Calculated properties

| Formula | Space group | Case | Theory | Energy level below the conduction band minimum [eV] | Lattice distortion energy [eV] |
|---|---|---|---|---|---|
| NbMg2LaN4 | Pmn21 | self-trapped electron polaron | r2SCAN | 0.59 | 0.59 |